Calculated properties

Within DFT (PBEsol), PdTl2Br4Cl2 (I4/mmm) (remark: doubtful: the cell and its end members may not have kept one structure) is found to have an energy of mixing from PdTl2Cl6 and PdTl2Br6 in the Fm-3m structure of 1.099 meV/atom.